- amorphous-phase CaMgSi2O6, reaction Si-O + H2O → Si-OH + H-O of one molecule with one Si-O bond, for cleavage of one 1.7 Å bond selected for a low transition-state energy, where the attacked Si has 5 O neighbors and the departing O has 2 Si neighbors, with an Si–O–Si angle of 126°: r2SCAN on r2SCAN+rVV10 geometries (remark: barely checked against measurements; a learned potential made the glass; other bonds change too; probably about 0.2 eV too low, to judge by coupled cluster on molecules; the search is unsure in glasses with a metal) transition-state energy relative to the gas-phase molecule and pristine glass -0.02 eV
- the gas-phase dissociation Sn(CH2Ph)Cl3 → SnCl3 + CH2Ph: ωB97M-V//ωB97X-D3(BJ) (remark: not checked against measurements) bond strength (BDE, 0 K) 2.42 eV